[PBEsol ΔSCF on r2SCAN+rVV10 geometries] hydroxylated monoclinic HfO2(-111), with 2.3 terminal OH and 2.3 bridging OH per nm², surface Hf atom (bonded to 6 O, and to O of the adsorbate; 1.8 Å below the adsorbate-free surface's top heavy atom) beside the adsorbed product of the step O-H* + O-Ti(OiPr)3* → (O)2Ti(OiPr)2* + iPrOH (earlier: Ti(OiPr)4 binds at O-H and loses OiPr as iPrOH), coverage 0.76 per nm² (remark: its lab check passed, but had no case like this; its calibration, in a metal, may not carry over; the product may have lower forms; less sure for a transition metal in a compound): Hf 4f7/2 BE (vs. E_vac of the adsorbate-free surface, one-point calibration to experiment) = 21.02 eV
[PBEsol ΔSCF on r2SCAN+rVV10 geometries] α-cristobalite SiO2(101) slab with single (Q3) silanols at a coverage of 4.9 nm⁻², Hf atom (in C7H14HfN3; bonded to 3 N and 5 C, and to O of the surface) of the adsorbed product of the step O-Hf(C5H5)(NMe2)2* + N2H4 → O-Hf(C5H5)(NMe2)(NHNH2)* + HNMe2 (earlier: HfCp(NMe2)3 binds at O-H and loses NMe2 as HNMe2), surface coverage 0.61 nm⁻² (remark: its lab check passed, but had no case like this; its calibration, in a metal, may not carry over; the product may have lower forms; less sure for a transition metal in a compound): Hf 4f7/2 BE (vs. E_vac of the adsorbate-free surface, one-point calibration to experiment) = 21.34 eV